[r2SCAN meta-GGA] amorphous Ga2O3 containing one interstitial O2 molecule, site by a void, relaxed structure for q = 0: triplet O2, zero metal coordination on each O (remark: a learned potential made the glass; not checked against measurements, and a related check on crystals missed; one site in one model): (0/-2) defect level below the bottom of the conduction band = 0.93 eV, (0/-1) defect level below the bottom of the conduction band = 0.96 eV, (-1/-2) defect level below the bottom of the conduction band = 0.91 eV
[DD-PBE0] STHs (O-O peroxide defect, q = +2) in a-In-Zn-O (In/Zn = 1/3), on atoms within a few Å of an O site at the top of the valence band, originally bonded to Zn at 1.96 Å, Zn at 2.03 Å, In at 2.17 Å, In at 2.18 Å (remark: a learned potential made the glass; not checked against measurements, and a related check on crystals missed; one site in one model): (+2/0) defect level below the bottom of the conduction band = 1.56 eV, (+2/0) defect level above the top of the valence band = 1.22 eV